Computed values

r²SCAN run on Ta5Pt3 (space group Cmmm) finished: N(E) within ~0.4 eV of EF = 0.708 states/eV per atom
PBEsol run on Sr2PdZn5 (space group P2_1/m) finished: a-axis length = 4.473 Å, b-axis lattice constant = 9.053 Å, lattice constant c = 8.407 Å
HSE06 run on Ag4Cu (space group P4/mmm) (remark: doubtful: it includes the strain energy of another functional's geometry) finished: ΔHf = 0.04 eV atom⁻¹
optB86b-vdW run on Cr5Al (010) surface (space group Cmmm), slab thickness = 12.1 Å (remark: doubtful) finished: net magnetic moment μ = 0.39 μ_B/atom
PBEsol run on Sb2SeTe2 (space group Pnma) finished: a-axis length = 9.538 Å, b-axis lattice constant = 6.039 Å, lattice constant c = 11.56 Å
r²SCAN run on Li2IrCl6 (space group R-3), sheet, 2 layers finished: N(E) within ~0.2 eV of EF = 0.460 states/eV per atom, DOS spin polarization near EF = -86.87 %, largest atomic spin magnetic moment = 0.573 μ_B
HSE06 run on Hf4TiCN4 (space group I4/m), substitutional oxygen on the nitrogen site, 1 of 16 replaced finished: N(E) within ~0.4 eV of EF = 0.265 states/eV per atom
r²SCAN+SOC run on ZrCuAl2 (space group P4/mmm), neutral C interstitial, 32-atom cell, from the pure elements (remark: doubtful: it includes the strain energy of another functional's geometry) finished: E_form = 0.65 eV
PET-OMAD-S (machine-learned potential) run on CaMgGa2 (space group Fm-3m) finished: incompressibility = 43 GPa
r²SCAN run on Bi2SbTe4 (space group Imma) finished: N(E) within ~0.4 eV of EF = 0.363 states/eV per atom, mixing energy relative to Bi3Te4 and Sb3Te4 in the Cmmm structure = -2.732 meV/atom
r²SCAN run on Ti3InN (space group C2/m) finished: a-axis length = 9.874 Å, b-axis lattice constant = 4.148 Å, lattice constant c = 8.099 Å
r²SCAN run on fcc Fe (space group Fm-3m), Ag substituting for Fe, 1 in 27 finished: ΔE_sub = 1.13 eV
HSE06 run on Nb4O5 (001) surface (space group P4_2/nmc), slab thickness = 7.2 Å (remark: doubtful: it includes the strain energy of another functional's geometry) finished: specific surface energy = 2.06 J m⁻²
HSE06 run on AlB2-type YB2, substitutional rhodium on the yttrium site, 1 of 8 replaced finished: ΔE_sub = 1.18 eV
SevenNet-0 (machine-learned potential) run on AuInBi (space group P6_3mc) (remark: doubtful: it relaxed to a cell whose proportions differ from the given one's by over 8%) finished: atomic volume = 27.4 A^3/atom
PBEsol run on Ag5Cu (010) surface (space group Cm), slab thickness = 4.2 Å (remark: doubtful) finished: N(E) within ~0.2 eV of EF = 0.238 states/eV per atom
PET-OMat-S (machine-learned potential) run on Fe2Pt4Ni3 (space group C2/m), (110) surface, 10.2 Å film finished: specific surface energy = 2.17 J m⁻²
r²SCAN run on Mg5Ga4Al4 (space group P-1), neutral gallium vacancy, periodic cell with 26 atoms finished: N(E) within ~0.4 eV of EF = 0.377 states/eV per atom
PBEsol run on RhNi3 (space group Pm-3m), (111) surface, 4.1 Å film finished: N(E) within ~0.2 eV of EF = 1.595 states/eV per atom, DOS spin polarization near EF = -61.59 %, largest atomic spin magnetic moment = 0.898 μ_B
PBEsol run on A15 V3Ni finished: atomic volume = 12.2 A^3/atom
rev-vdW-DF2 run on Cd2HgSSe2 (110) surface (space group Cmc2_1), slab thickness = 12.8 Å (remark: doubtful: it includes the strain energy of another functional's geometry) finished: specific surface energy = 0.33 J m⁻²
r²SCAN run on HfTi2VN4 (space group P4mm), neutral nitrogen vacancy (next to 4 Hf, 1 Ti and 1 V), periodic cell with 32 atoms finished: average displacement of first-nearest-neighbor atoms away from the defect site = -0.002 Å, maximum host-atom displacement = 0.054 Å
rVV10 run on Nb2AgF12 (space group P-1) finished: lowest zone-center optical phonon frequency (negative if imaginary) = 51.97 cm^-1
HSE03 run on Co3Ga2 (space group P4/mmm) finished: calculated Eg = 0.00 eV